## monoclinic NbPtSe4 (space group P2/m)
PBE+D3(BJ) results
ρ_calc: 7.828 g/cm3
average nearest-neighbor distance: 2.554 Å
length of lattice vector a: 5.650 Å
unit cell dimension b: 3.625 Å
lattice parameter c: 6.255 Å
β (conventional cell): 90.73 degrees

## δ-TaN (space group Fm-3m)
DFT-PBE results
remark: without LO-TO splitting
highest optical phonon frequency at Γ: 393 cm⁻¹

## ScCrB4 (space group Pmmm)
MACE-MPA-0 (machine-learned potential) results
min. optical phonon freq. at Γ (imag. as negative): 243.9 cm⁻¹

## orthorhombic PtNiSi (space group Amm2)
DFT (LDA) results
remark: doubtful: it includes the strain energy of another functional's geometry
E_form: -0.63 eV per atom

## rhombohedral CdSnAs2 (space group R-3m)
PBE+D3(BJ) results
electronic DOS in a window of about ±0.2 eV centered on the Fermi energy: 0.564 states/eV per atom
average vF: 7.614 10⁵ m/s
Voigt–Reuss–Hill shear modulus: 29.64 GPa
Young's modulus E in the Hill approximation: 77.85 GPa
relative total energy (I-42d phase taken as zero): 58.54 meV atom⁻¹
polycrystalline Poisson's ratio ν (Hill average): 0.313
expt.: CdSnAs2 (I-42d): Young's modulus 75.3 GPa

## cubic AgAu7 (space group Fm-3m)
EAM (force field) results
Voigt–Reuss–Hill shear modulus: 29.87 GPa
Young's modulus E in the Hill approximation: 84.43 GPa
second-order elastic constant C11: 183.0 GPa
second-order elastic constant C12: 151.3 GPa
second-order elastic constant C44: 45.62 GPa
polycrystalline Poisson's ratio ν (Hill average): 0.413

## CaNi2P2 (space group I4/mmm), +2.4% uniaxial strain along [001]
MACE-MPA-0 (machine-learned potential) results
energy difference ΔE with respect to the unstrained lattice: 3.283 meV atom⁻¹
σ_uniaxial (tensile > 0): 2.910 GPa

## cubic Ru3Rh (space group Pm-3m)
DFT-r2SCAN results
electronic DOS in a window of about ±0.2 eV centered on the Fermi energy: 0.921 states/eV per atom
average vF: 6.474 10⁵ m/s

## SiGe2N4 (space group P21/m), +4.5% shear strain between [001] and [010]
DFT-PBEsol results
calculated band gap: 2.72 eV

## trigonal TaNb2MoCo8 (space group P3m1)
SevenNet-0 (machine-learned potential) results
remark: without LO-TO splitting
highest optical phonon frequency at Γ: 315 cm⁻¹

## SrLaScO4 (space group I4mm), on the lattice of SrLaAlO4
DFT-r2SCAN results
calculated Eg (direct): 3.503 eV

## Cd5ZnS5Se (space group P3m1), at 1.5 GPa
DFT-PBE results
volume change: -2.642 %